Computed values

| crystal | space group | method | result |
|---|---|---|---|
| monoclinic C2H8N5O3P | P21/c, No. 14 | r2SCAN+rVV10 | average Bader volume of C 4.7 Å3; average Bader volume of H 3.4 Å3; average Bader volume of P 3.8 Å3; average Bader volume of O 18.1 Å3; average Bader volume of N 15.4 Å3 |
| trigonal barium bismuth manganese oxide (Ba3Bi2MnO9) | P-3m1, No. 164 | r2SCAN+U | Ba 5d contribution to N(EF) in states per eV per Ba atom 0.001; Bi 6s contribution to N(EF) in states per eV per Bi atom 0.078; Bi 6p contribution to N(EF) in states per eV per Bi atom 0.020; Mn 3d contribution to N(EF) in states per eV per Mn atom 0.27; O 2p contribution to N(EF) in states per eV per O atom 0.060 |
| rhombohedral barium aluminum fluoride (BaAlF6) | R-3m, No. 166 | r²SCAN | unscreened Drude plasma frequency ħω_p 0.68 eV; lowest principal unscreened plasma frequency 0.41 eV; first (lowest) plasmon energy 1.59 eV; width of the transparency window above the plasmon 9.16 eV; solar absorptance αs (opaque) 84 %; luminous transmittance of a 10 nm thick film 99 % |
| monoclinic strontium platinum nitride (Sr6Pt2N) | P21/c, No. 14 | r²SCAN | average Bader volume of Sr 25.5 Å3; average Bader volume of Pt 54.6 Å3; average Bader volume of N 21.0 Å3 |